Computed values

| Formula | Space group | Case | Functional | Remark | Equilibrium activation energy Q for diffusion via Ir vacancies in the Ir-rich limit, measured from its lowest-energy site [eV] | Activation energy for Ir-vacancy-mediated diffusion at equilibrium under O-rich conditions, referenced to the most stable site [eV] |
|---|---|---|---|---|---|---|
| iridium oxide (IrO<sub>2</sub>) | P4<sub>2</sub>/mnm, No. 136 | Ti impurity, rich limits from the elemental reference phases or the onset of spontaneous vacancy formation, neglecting secondary compound phases | RPBE on r2SCAN geometries | the same calculation in r2SCAN missed its lab check; this route is in doubt | 6.24 | 4.42 |